Simulation summary

We ran r²SCAN+rVV10 on an amorphous In₂O₃ network (cell size: 105 atoms, number of cells: 5) (remark: a learned potential made the glass) and found that its density is 7.03 g/cm³.
When sodium-doped HfO₂, monoclinic P21/c polymorph, 6.25% cation-site substitution, 4.69% of O sites vacant as compensation (cell and ions relaxed to zero stress, single Hf₃₀Na₂O₆₁ SQS cell) is calculated with r²SCAN+rVV10, the theoretical density is 9.601 g cm⁻³ and the effective frequency of the polar lattice vibrations is 342 1/cm.
We ran DFT-PBEsol on fluorine atoms randomly occupying nickel lattice sites in cubic NiAl (#221) (2.8 defects per 100 lattice sites, i.e. 6% of the Ni sublattice) (remark: many defects may have changed form on relaxing) and found that its calculated density is 5.85 g cm⁻³ and its volume change relative to the perfect crystal with the same number of lattice sites (uncertainty at least 0.5 percentage points) is 1.2 %.
When solid Cu(C14H20O2)2 (C14H20O2 has SMILES CC(C)(C)C1=CC=C(C(C)(C)C)C(=O)C1=O) (molecular crystal in the P21/c structure, primitive cell of 2 formula units) is calculated with rev-vdW-DF2, the crystal density is 1.254 g cm⁻³ and the cell edge length parallel to the unique axis is 11.503 Å.
We ran rev-vdW-DF2 on solid C14H29BN2 (SMILES C#CB(N(C(C)C)C(C)C)N(C(C)C)C(C)C) (molecular lattice, primitive orthorhombic, sp. gr. Pbca, Z = 8) and found that its crystal density is 1.030 g cm⁻³, its shortest lattice parameter is 7.718 Å, its length of the second-longest crystallographic axis is 17.650 Å and its longest lattice parameter is 22.372 Å.
We ran DFT-PBEsol on molybdenum atoms randomly occupying titanium lattice sites in orthorhombic TiSi₂ (#70) (6.2 defects per 100 lattice sites, i.e. 19% of the Ti sublattice) and found that its calculated density is 4.58 g cm⁻³ and its volume change relative to the perfect crystal with the same number of lattice sites (uncertainty at least 0.5 percentage points) is -0.9 %.
We ran DFT-PBEsol on tantalum atoms randomly occupying aluminum lattice sites in cubic RuAl (#221) (11.8 defects per 100 lattice sites, i.e. 24% of the Al sublattice) and found that its calculated density is 9.95 g cm⁻³ and its volume change relative to the perfect crystal with the same number of lattice sites (uncertainty at least 0.5 percentage points) is 4.0 %.
We ran rev-vdW-DF2 on solid Ti2(dmae)4(C2H4O2)2 (C2H4O2 has SMILES [O-]CC[O-]) (molecular solid crystallizing in P1̄, primitive cell containing 1 formula unit) and found that its crystal density is 1.391 g cm⁻³ and its lowest optical phonon frequency ω_opt(Γ) is 34 1/cm.
We ran rev-vdW-DF2 on solid Fe(C5H4Cl)(C5H5) (C5H4Cl has SMILES Clc1cc[cH-]c1) (crystalline molecular solid, P21/c, 8 formula units per primitive unit cell, crystallographic disorder removed in the model) and found that its crystal density is 1.725 g cm⁻³ and its cell edge length parallel to the unique axis is 11.227 Å.
When aluminum- and hydrogen-doped tetragonal ZrO₂ (space group P42/nmc) with Al on 6.25% of the cation sites and H on 3.12% of the anion sites (cell and ions relaxed to zero stress, single Zr₃₀Al₂O₆₂H₂ SQS cell) is calculated with r²SCAN+rVV10, the theoretical density is 5.898 g cm⁻³ and the effective frequency of the polar lattice vibrations is 234 1/cm.
We ran rev-vdW-DF2 on solid Mg(C2H12B2N)2(dme) (C2H12B2N has SMILES [BH3-][N+]([BH3-])(C)C) (molecular crystal, space group C2/c, 4 formula units per primitive cell) and found that its crystal density is 0.963 g cm⁻³, its cell edge length parallel to the unique axis is 13.458 Å and its lowest optical phonon frequency ω_opt(Γ) is 26 1/cm.
We ran rev-vdW-DF2 on solid Ti(hmds)2(NMe2)Cl (P21/c molecular solid, 8 f.u. in each primitive cell, hypothetical packing borrowed from the analogous zirconium compound) and found that its crystal density is 1.194 g cm⁻³ and its cell edge length parallel to the unique axis is 28.953 Å.